First-principles data

| Crystal | Symmetry | Case | Theory | Result |
|---|---|---|---|---|
| tetragonal Si₂GeSn | P-4m2 | - | PBEsol | lowest optical phonon at the zone centre (negative if imaginary) 68.71 cm⁻¹ |
| monoclinic GaAlNP | Cm | (001) plane strained biaxially by +0.8% | r²SCAN | lattice constant a 13.11 Å; lattice constant b 3.528 Å; lattice constant c 8.219 Å; density 3.863 g/cm³; mean distance to the nearest neighbour 2.060 Å; shortest distance from P to its first shell of neighbours 2.236 Å |
| tetragonal Mn₂FeCo | P4/mmm | +2% uniaxial strain parallel to [001] | LDA | density of states at the Fermi level 1.133 states/eV per atom; mean Fermi velocity 2.111 10⁵ m/s; spin polarisation near the Fermi level 73.28 %; largest spin moment on one atom 2.035 μB |
| Ag2TaNbO6 | R-3 | - | mBJ | mean electron mass 0.60 electron masses |